First-principles data

| compound | symmetry | system | method | density of states within about 0.4 eV of the Fermi energy [states/eV per atom] |
|---|---|---|---|---|
| Ag6ZnIn | P4/mmm | neutral point defect V_Zn, 32-atom supercell | PBEsol | 0.305 |